First-principles data

Calculations on In on Al's site in Al3Sc (Pm-3m) with RPBE (remark: not checked against measurements) yield a formation energy relative to the most stable In site in the extreme Al-rich limit, where a native defect has zero formation energy of 0.00 eV, a formation energy relative to the most stable In site in the extreme Sc-rich limit, where a native defect has zero formation energy of 0.00 eV and an E_f − E_f,min for In sites at mid-range chemical potentials of 0.00 eV.